Calculated properties

compound	space group	system	functional	calculated minimum direct band gap [eV]
Mg4SeTe3	R3m	-2.4% biaxial strain in the (0001) plane	DSH	3.487
NaInPbO₄	I4̄	-	HSE06	2.525